Computed values

tetragonal Cu₂CdSiS₄ (P4̄2m), temperature: 600, bands: hse06, doping: 21
functional: Boltzmann transport at a constant relaxation time (r²SCAN's bands fitted to HSE06's, with spin-orbit coupling)
peak power factor with electrons at 600 K for 10 fs: 11.8 μW/(cm K²)
peak power factor with electrons at 600 K for 10 fs along the best axis: 12.1 μW/(cm K²)
ratio of the best axis's peak power factor with electrons at 600 K to the worst axis's at that doping: 1.1
Seebeck coefficient with 10²¹ holes per cm³ at 600 K from the bands alone: 107 μV/K
conductivity mass with 10²¹ holes per cm³ at 600 K: 1.54 mₑ
complexity factor with 10²¹ holes per cm³ at 600 K: 1.4